Simulation summary

Compound; Space group; System; Method; Remark; Result
aqueous [Ti(C6H4O2)(OH)3(H2O)]⁻; -; "octahedral, singlet, ligand bound by 2 phenolic O; ligand, in any protonation state: catecholate"; ωB97M-V/SMD//B3LYP-D4 with 12 explicit outer waters; -; net intrinsic atomic orbital charge of the outer-sphere water molecules -0.18 e
the reaction Al(C2H5)Cl2* → AlCl2* + C2H5* on Al-terminated Al3Ti(110); -; -; rev-vdW-DF2; this method puts whole depositions too far uphill; reaction energy at infinite separation of the adsorbed species 0.33 eV
titanium aluminum nitride TiAlN₂; I4₁/amd, No. 141; V_N–F complex, F next to 3 Al and 3 Ti; r²SCAN; -; "shortest F-Al interatomic distance 2.04 Å; shortest F-Ti interatomic distance 2.22 Å; distance from F to the nearest ideal N lattice site (vacant) 0.07 Å"
gas-phase dissociative ionization e⁻ + Zn(acac) → Zn⁺ + acac + 2 e⁻; -; acac: acetylacetonato; r2SCAN-D4//ωB97X-D3(BJ); not checked against measurements; 0 K thermochemical limit for the reaction 11.29 eV
amorphous InGaZnO4 of low density (4.75 g/cm³); -; "Zn atom (neighbours O at 1.86, 1.88 and 2.02 Å; H at 1.65 Å; nearest metal Ga at 3.06 Å; 1.65 Å from the defect) at interstitial H (charge 0; as H on metal; nearest metals Zn at 1.6 Å, In at 2.1 Å, Zn at 3.2 Å, In at 3.5 Å and Ga at 3.6 Å)"; r²SCAN; "a learned potential made the glass; the structure isn't a minimum in HSE06; the isotropic part lacks core polarization; this form is never the stable one in HSE06"; "isotropic ⁶⁷Zn hyperfine coupling constant -78.0 MHz; smallest-magnitude principal component of the zinc-67 hyperfine interaction -63.0 MHz; principal value of A(⁶⁷Zn) with the second-largest magnitude -69.0 MHz; largest-magnitude principal value of the ⁶⁷Zn hyperfine tensor -101 MHz"
2L MoSe₂ (R-type, midpoint of the AbA BcB → AbA CaC path); -; under a vertical pressure of 8 GPa, sites lettered from the bottom, anions in capitals; LDA; not checked against measurements; "generalised stacking-fault enthalpy measured from the AbA BcB registry 74.95 meV per unit cell; interlayer distance between facing atomic planes 2.684 Å"
amorphous mixed oxide of indium, gallium and zinc in the atomic proportions 2:1:2; -; "O atom (neighbours Ga at 1.97 Å (which has 3 O), Zn at 2.01 Å (4 O), In at 2.15 Å (4 O), In at 2.32 Å (6 O); 2.5 Å from the defect) at an O vacancy (charge 0; the missing O was bonded to 1 In, 1 Ga and 1 Zn; nearest metals Ga at 1.5 Å, Zn at 1.6 Å, In at 2.2 Å, Zn at 3.3 Å and Zn at 3.4 Å)"; LAK ΔSCF on r2SCAN geometries; "not checked against measurements; a learned potential made the glass"; O 1s BE shift vs. mean O BE of the defect-free film 0.11 eV
gallium(III) nitride (GaN); -; (Fᵢ + B_Ga) complex, in its lowest form at each charge; HSE; not checked against measurements; "CTL (0/-1) referenced to the valence band edge, cell volume changed hydrostatically by -1.5% 1.994 eV; CTL (0/-1) referenced to the valence band edge, cell volume changed hydrostatically by +1.5% 1.934 eV; (0/-1) charge transition level above the VBM at -2% biaxial strain in the (001) plane 1.210 eV; (0/-1) charge transition level above the VBM at +2% biaxial strain in the (001) plane 2.555 eV; CTL (0/-1) from the valence band edge at -1% strain, [100] uniaxial loading, most favourable orientation 1.936 eV; CTL (0/-1) from the valence band edge at +1% strain, [100] uniaxial loading, most favourable orientation 2.124 eV"
cleavage of hydrogen from surface-bound SiH₂I, with SiHI and H both staying adsorbed, on CoSi₂(111) terminated by silicon; -; -; harmonic transition-state theory on r2SCAN+rVV10//rev-vdW-DF2; the same calculation in rev-vdW-DF2 missed its lab check on barriers; "log10 k_fwd (s⁻¹) at 200 °C 12.0; log10 k_fwd (s⁻¹) at 300 °C 12.1; log10 k_fwd (s⁻¹) at 400 °C 12.2; log10 of the reverse rate constant in s⁻¹ at 300 °C, per site at unit coverages 7.7"
4H-carborundum; -; (V_Si + V_Si) complex, on the quasi-cubic site of Si and the quasi-cubic site of Si, net spin 2 μB at charge 0 and 3 μB at charge -1; HSE; "the same atoms are lower as another defect; the spin is unsure; may be a broken-symmetry spin state; other motions may carry the capture; such barriers missed their lab check, and real ones can be far lower"; Marcus electron-capture barrier, q = 0 0.73 eV
P-4m2 Si₃Ge doped with 1.5×10²¹ cm⁻³ Bi (12.5% of the Ge sites); -; ordered alloy, periodic array of neutral dopants, at the undoped r2SCAN lattice, no spin-orbit coupling; r²SCAN; not checked against measurements; "energy of the conduction valley at 0.33 of the way from Γ to Z relative to the band edge (undoped host) 0.189 eV; change on doping in the energy of the conduction valley at 0.33 of the way from Γ to Z relative to the band edge 0.202 eV"
PbHfO₃ perovskite; -; stress-free, space group R3c, pseudocubic axes a ≤ b ≤ c; LDA; the same calculation in PBEsol on the r2SCAN+rVV10 structure missed its lab check; "optical dielectric constant ε_opt (E ∥ a) 6.14; ε∞ along b 6.14; cc component of the high-frequency dielectric tensor ε∞ 6.14"
the reaction RuH2(PF3)4(g) + 1/4 (CH3)3CNH2(g) → Ru(s) + 4 PF3(g) + CH4(g) + 1/4 NH3(g); -; -; r2SCAN+rVV10//rev-vdW-DF2; this method missed its lab check, putting depositions too far uphill; "reaction energy from total electronic energies 2.46 eV; thermodynamic driving force as ΔG of reaction at 200 °C, each gas at 1 bar -0.67 eV; thermodynamic driving force as ΔG of reaction at 300 °C, each gas at 1 bar -1.28 eV; thermodynamic driving force as ΔG of reaction at 400 °C, each gas at 1 bar -1.88 eV"
gas-phase dissociative ionization e⁻ + GaMe(dmae) → Ga(dmae)⁺ + CH3 + 2 e⁻; -; dmae: 2-dimethylaminoethoxo; PBE0-D3(BJ)//ωB97X-D3(BJ); not checked against measurements; 0 K thermochemical limit for the reaction 8.54 eV
gas-phase dissociation MgH(NHMe) → Mg(NHMe) + H; -; -; ωB97M-V//ωB97X-D3(BJ); not checked against measurements; bond cleavage energy at 0 K 3.09 eV
AlN(10-10), with one NH2 on each top Al and one H on each top N; -; "Al atom (in CH5AlN; bonded to N and C, and to 2 N of the surface) of the adsorbed product of the step N-AlMe2* + NH3 → N-AlMe(NH2)* + CH4 (earlier: AlMe3 monomer binds at N-H and loses Me as CH4), coverage 1.08 per nm²"; PBEsol ΔSCF on r2SCAN+rVV10 geometries; "its lab check passed, but had no case like this; its calibration, in a metal, may not carry over; the product may have lower forms"; Al 2p3/2 binding energy (referenced to the vacuum level of the adsorbate-free surface, calibrated to one measured line) 77.16 eV